Calculated properties

Calculations on BaMgRh2N2 (P4/mmm) (on the lattice of CaMgRh2N2) with HSE12s yield a N(E) within ~0.2 eV of E<sub>F</sub> of 0.385 states/eV per atom.

Calculations on Ag<sub>3</sub>SbTe<sub>4</sub> (I-42m) with AM05 yield a N(E) within ~0.2 eV of E<sub>F</sub> of 0.344 states/eV per atom.

With r2SCAN, we obtain for VIrCo (P6<sub>3</sub>/mmc) (-0.75% biaxial strain in the (0001) plane) a N(E) within ~0.2 eV of E<sub>F</sub> of 0.667 states/eV per atom, a strain energy of 2.943 meV atom⁻¹ and a ⟨σ<sub>∥</sub>⟩ (tension positive) of -5.081 GPa.

With vdW-DF-C09, we obtain for Hf<sub>2</sub>V<sub>3</sub>Cu (R-3m) a N(E) within ~0.2 eV of E<sub>F</sub> of 1.101 states/eV per atom.

With r2SCAN, we obtain for SrCaPt<sub>3</sub>Zn (R3m) (at 5 GPa) a N(E) within ~0.2 eV of E<sub>F</sub> of 0.262 states/eV per atom.

With HSE06, we obtain for ordered MoTa<sub>0.5</sub>Nb<sub>0.5</sub>C<sub>2</sub> (Pmmm) a N(E) within ~0.2 eV of E<sub>F</sub> of 0.384 states/eV per atom.

Calculations on Ti<sub>4</sub>AuGaC<sub>2</sub> (P-6m2) with HSE06 (remark: doubtful: the average over energy may be far from the value at the Fermi level itself, and can even change the other way) yield a N(E) within ~0.2 eV of E<sub>F</sub> of 0.510 states/eV per atom.

Calculations on MoRu<sub>4</sub>Co (R3) (+1.6% biaxial strain in the (0001) plane, other dimensions held) with LDA yield a N(E) within ~0.2 eV of E<sub>F</sub> of 1.241 states/eV per atom.